The (001) surface of orthorhombic NiGe (space group Pnma) (11.5 Å film) was studied in PBEsol, where its DOS within ~0.2 eV of EF equals 0.460 states/eV per atom.
Within PBEsol, a slab model of the (0001) surface of Sb (≈11 Å thick, Sb → As substitution at the outermost Sb sites) (remark: doubtful) is found to have a DOS within ~0.2 eV of EF of 0.169 states/eV per atom.
Within LDA, orthorhombic ordered PtGe₀.₅Si₀.₅ (space group No. 31) is found to have a DOS within ~0.2 eV of EF of 0.235 states/eV per atom.
Within PBEsol, hexagonal IrLi(112̄0) (space group No. 187) (5.3 Å slab) is found to have a DOS within ~0.2 eV of EF of 0.762 states/eV per atom.
Within PW91, monoclinic ordered NiGe₀.₅Si₀.₅(010) (space group No. 11) (8.4 Å slab) is found to have a DOS within ~0.2 eV of EF of 0.393 states/eV per atom.
Within PBE, TaNbN2 (space group Imm2) (remark: doubtful) is found to have a DOS within ~0.2 eV of EF of 0.062 states/eV per atom.
Within PBEsol, cubic NiSi₂(311) (space group No. 225) (8.1 Å slab) is found to have a DOS within ~0.2 eV of EF of 0.268 states/eV per atom.
The (001) surface of AuSb2 (space group Pa-3) (10.0 Å film) was studied in PBEsol, where its DOS within ~0.2 eV of EF equals 0.368 states/eV per atom.